Simulation summary

1. Zn3Li4S5(001) in #119: r2SCAN ionisation energy 6.13 eV
2. PbSb2O6-type SrSb2O6 in P-31m, (0001) surface: r2SCAN ionisation energy 4.99 eV
3. InTlTeO6(110) in #102: r2SCAN+rVV10 ionisation energy 7.53 eV
4. Ga3Li3N4(11-20) in #160: r2SCAN ionisation energy 4.22 eV